Formula & Symmetry & Method & Remark & Result \\
\hline
orthorhombic RhIrO$_4$ & Pmn2$_1$ & r2SCAN, for the best-conducting or the mean polarisation & above a zero of ε1 at 1.62 eV that is too damped to count & energy of the first plasmon for the polarisation of highest conductivity or averaged over polarisations 10.38 eV \\
trigonal KCdAs$_3$O$_6$ & P3c1 & r2SCAN & - & average volume per atom 17.4 A^3/atom \\